Simulation summary

At the r²SCAN+rVV10 level, the reaction Hf(CF3COO)4* → Hf vacancy + Hf(CF3COO)4(g) at a top Hf atom (originally bonded to 4 O and 3 Cl) on Cl-terminated (-111) surface of monoclinic HfO<sub>2</sub> with 9.2 Cl atoms per nm² (surface unit cell of 1.31 nm²) (remark: not checked against measurements; includes the strain of a crowded layer; may include a rearrangement of the surface) shows a desorption energy of the etch product of 3.43 eV.
At the rev-vdW-DF2//r²SCAN+rVV10 level, the reaction ZrBr3* + F* → Zr vacancy + ZrFBr3(g) at a top Zr atom (originally bonded to 6 F) on amorphous ZrF<sub>4</sub> (surface unit cell of 1.39 nm²) (remark: not checked against measurements; a state may be metastable; one site of one small amorphous model) shows a desorption energy of the etch product of 1.33 eV.
According to rev-vdW-DF2//r²SCAN+rVV10, the reaction Cu(Me2amd)* → Cu vacancy + Cu(Me2amd)(g) (Me2amd = N,N'-dimethylacetamidinate) at a top Cu atom (originally bonded to 3 Cl) on CuCl(110) (1.60 nm² cell) (remark: not checked against measurements; the whole slab distorted, so it may not be the real surface) has a desorption energy of the etch product of 3.53 eV.
At the r²SCAN+rVV10 level, the reaction Ba(py)* + 2 F* → Ba vacancy + BaF2(py)(g) (py = pyridine) at a top Ba atom (originally bonded to 7 F) on (111) surface of BaF<sub>2</sub> (surface unit cell of 1.48 nm²) (remark: not checked against measurements) shows a desorption energy of the etch product of 5.81 eV.
At the HSE06-D3(BJ)//r²SCAN+rVV10 level, the reaction Hf(acac)3* + F* → Hf vacancy + HfF(acac)3(g) at a top Hf atom (originally bonded to 6 F) on amorphous HfOF<sub>2</sub> (surface unit cell of 1.39 nm²) (remark: not checked against measurements; a state may be metastable; crowded by its periodic images; one site of one small amorphous model) shows a desorption energy of the etch product of 3.52 eV.
According to ωB97M-V//r²SCAN+rVV10, the reaction Mn(PEt3)2* + 2 Cl* → Mn vacancy + MnCl2(PEt3)2(g) at a top Mn atom (originally bonded to 5 Cl) on MnCl2(10-14) (1.58 nm² cell) (remark: not checked against measurements; a state may be metastable) has a desorption energy of the etch product of 2.62 eV.
According to rev-vdW-DF2//r²SCAN+rVV10, the reaction Zn(SMe2)* + 2 Cl* → Zn vacancy + ZnCl2(SMe2)(g) at a top Zn atom (originally bonded to 4 Cl) on (100) surface of δ-ZnCl<sub>2</sub> (surface unit cell of 1.82 nm²) (remark: not checked against measurements) has a desorption energy of the etch product of 2.15 eV.
At the ωB97M-V//r²SCAN+rVV10 level, the reaction Y(CH3COO)3* + 3 H* (on O) → Y vacancy holding 3 H + Y(CH3COO)3(g) at a top Y atom (originally bonded to 5 O) on bare bixbyite Y2O3(111) (1.94 nm² cell) (remark: not checked against measurements; a state may be metastable) shows a desorption energy of the etch product of 6.96 eV.